DFT results

When Na3HgF6 in R3, rhombohedral (at 4 GPa) is calculated with HSE06 (remark: doubtful: a missing or small moment may come from starting with too little spin, or none), the theoretical bandgap is 0.00 eV.

We ran HSE06 on CrVO4-type indium orthovanadate (+1.6% uniaxial deformation along [100]) and found that its theoretical bandgap is 4.66 eV.

When YSc2GaN4 in Pm, monoclinic (in the YIn2GaN4 lattice) is calculated with r2SCAN0, the theoretical bandgap is 4.25 eV.

When AlBP2 in Pmc2_1, orthorhombic is calculated with HSE06, the theoretical bandgap is 1.15 eV.

When LuGa4N5 in I4/m, tetragonal is calculated with HSE06, the theoretical bandgap is 2.43 eV.

When RuPt2 in I4/mmm, tetragonal is calculated with TPSS, the theoretical bandgap is 0.00 eV.

When NiInCu2 in I-4m2, tetragonal (in the NiAgCu2 lattice) is calculated with vdW-DF, the theoretical bandgap is 0.00 eV.

When VTaO5 in C2/c, monoclinic is calculated with HSE06, the theoretical bandgap is 3.81 eV.